compound, symmetry, system, method, density of states within about 0.4 eV of the Fermi energy [states/eV per atom]
Ti3Au3Zn3Al2Ga, "P-1, #2", "67% unlike-species pairs, P-1 ordering", HSE06, 0.443